First-principles data

| formula | symmetry | theory | result |
|---|---|---|---|
| Rb$_3$Fe$_2$S$_4$ | Pnma | r²SCAN+rVV10 | mean Bader charge (Rb) 0.81 e; mean Bader charge (Fe) 1.09 e; mean Bader charge (S) -1.15 e |
| B$_6$Sb | R$\bar{3}$m | r²SCAN | mean Bader charge (B) -0.07 e; mean Bader charge (Sb) 0.40 e |
| CsNa2AgCl4 | Cmcm | r²SCAN+rVV10 | mean Bader charge (Cs) 0.85 e; mean Bader charge (Na) 0.89 e; mean Bader charge (Ag) 0.51 e; mean Bader charge (Cl) -0.79 e |
| Tl$_2$AgCuSe$_4$ | I$\bar{4}$ | r²SCAN+rVV10 | mean Bader charge (Tl) 0.72 e; mean Bader charge (Ag) 0.30 e; mean Bader charge (Cu) 0.45 e; mean Bader charge (Se) -0.55 e |
| Sc$_4$CON$_2$ | I4/mmm | r²SCAN | mean Bader charge (Sc) 1.84 e; mean Bader charge (C) -2.11 e; mean Bader charge (O) -1.48 e; mean Bader charge (N) -1.89 e |
| Fe$_2$Sb$_3$Se | Pm | r²SCAN | mean Bader charge (Fe) 0.25 e; mean Bader charge (Sb) 0.04 e; mean Bader charge (Se) -0.61 e |
| Fr$_2$Au$_2$S$_3$ | C2/c | r²SCAN+rVV10 | mean Bader charge (Fr) 0.82 e; mean Bader charge (Au) -0.02 e; mean Bader charge (S) -0.53 e |
| V$_2$RuN | R3m | r²SCAN | mean Bader charge (V) 1.26 e; mean Bader charge (Ru) -0.82 e; mean Bader charge (N) -1.71 e |
| CdGa$_2$SnAs$_4$ | I$\bar{4}$2m | r²SCAN+rVV10 | mean Bader charge (Cd) 0.53 e; mean Bader charge (Ga) 0.77 e; mean Bader charge (Sn) 0.83 e; mean Bader charge (As) -0.72 e |
| Pd$_2$GaAl | P2$_1$ | r²SCAN | mean Bader charge (Pd) -1.16 e; mean Bader charge (Ga) 0.50 e; mean Bader charge (Al) 1.83 e |
| Ti6AlBi | Amm2 | r²SCAN | mean Bader charge (Ti) 0.48 e; mean Bader charge (Al) -1.25 e; mean Bader charge (Bi) -1.65 e |
| Mg$_8$RuAg$_2$ | C2/m | r²SCAN | mean Bader charge (Mg) 1.41 e; mean Bader charge (Ru) -5.53 e; mean Bader charge (Ag) -2.89 e |
| YNi$_5$Ge$_2$ | Immm | r²SCAN | mean Bader charge (Y) 1.73 e; mean Bader charge (Ni) -0.26 e; mean Bader charge (Ge) -0.23 e |
| CaPdCd | Pnma | r²SCAN | mean Bader charge (Ca) 1.38 e; mean Bader charge (Pd) -1.22 e; mean Bader charge (Cd) -0.16 e |
| Rb2CaNiCl6 | R-3m | r²SCAN+U+rVV10 | mean Bader charge (Rb) 0.89 e; mean Bader charge (Ca) 1.56 e; mean Bader charge (Ni) 1.18 e; mean Bader charge (Cl) -0.75 e |
| NaTlIn$_2$Cl$_4$ | P2/m | r²SCAN+rVV10 | mean Bader charge (Na) 0.89 e; mean Bader charge (Tl) 0.70 e; mean Bader charge (In) 0.78 e; mean Bader charge (Cl) -0.79 e |
| Ca2MnGaSe5 | Cmc21 | r²SCAN | mean Bader charge (Ca) 1.52 e; mean Bader charge (Mn) 1.19 e; mean Bader charge (Ga) 1.09 e; mean Bader charge (Se) -1.06 e |
| MgGa$_2$Se$_2$S$_2$ | R$\bar{3}$m | r²SCAN+rVV10 | mean Bader charge (Mg) 1.70 e; mean Bader charge (Ga) 1.15 e; mean Bader charge (Se) -0.74 e; mean Bader charge (S) -1.27 e |
| C-type gallium metaphosphate | - | r²SCAN | mean Bader charge (Ga) 2.18 e; mean Bader charge (P) 3.91 e; mean Bader charge (O) -1.55 e |
| ScHfGa$_2$ | Amm2 | r²SCAN | mean Bader charge (Sc) 1.51 e; mean Bader charge (Hf) 1.32 e; mean Bader charge (Ga) -1.42 e |
| Ta$_8$Au | I4/mmm | r²SCAN | mean Bader charge (Ta) 0.20 e; mean Bader charge (Au) -1.58 e |
| Ba$_8$RhAs$_3$I$_4$ | R$\bar{3}$m | r²SCAN+rVV10 | mean Bader charge (Ba) 1.31 e; mean Bader charge (Rh) -1.62 e; mean Bader charge (As) -1.85 e; mean Bader charge (I) -0.82 e |
| Mn2RhSi | F-43m | r²SCAN | mean Bader charge (Mn) 0.57 e; mean Bader charge (Rh) -0.99 e; mean Bader charge (Si) -0.14 e |
| Sr$_3$La$_3$MgTe$_8$ | R$\bar{3}$m | r²SCAN+rVV10 | mean Bader charge (Sr) 1.46 e; mean Bader charge (La) 1.70 e; mean Bader charge (Mg) 1.65 e; mean Bader charge (Te) -1.39 e |
| CaNi$_4$Cu | P$\bar{6}$m2 | r²SCAN | mean Bader charge (Ca) 1.37 e; mean Bader charge (Ni) -0.29 e; mean Bader charge (Cu) -0.22 e |
| Ta$_4$W$_3$Cr | P4/mmm | r²SCAN | mean Bader charge (Ta) 0.60 e; mean Bader charge (W) -0.73 e; mean Bader charge (Cr) -0.22 e |
| K$_3$PbS$_3$ | C2/m | r²SCAN+rVV10 | mean Bader charge (K) 0.82 e; mean Bader charge (Pb) 0.86 e; mean Bader charge (S) -1.11 e |
| Ca$_2$AlGe$_2$ | C2/m | r²SCAN | mean Bader charge (Ca) 1.35 e; mean Bader charge (Al) 1.32 e; mean Bader charge (Ge) -2.00 e |
| La(SO$_4$)Br | C2/m | r²SCAN | mean Bader charge (La) 2.28 e; mean Bader charge (S) 4.11 e; mean Bader charge (Br) -0.67 e; mean Bader charge (O) -1.43 e |
| Ta$_2$NbMo$_3$ | P4/mmm | r²SCAN | mean Bader charge (Ta) 0.56 e; mean Bader charge (Nb) 0.58 e; mean Bader charge (Mo) -0.56 e |
| Li$_2$TcI$_6$ | R$\bar{3}$ | r²SCAN+rVV10 | mean Bader charge (Li) 0.90 e; mean Bader charge (Tc) 1.03 e; mean Bader charge (I) -0.47 e |
| rhombohedral germanium(II) telluride | - | r²SCAN+rVV10 | mean Bader charge (Ge) 0.39 e; mean Bader charge (Te) -0.39 e |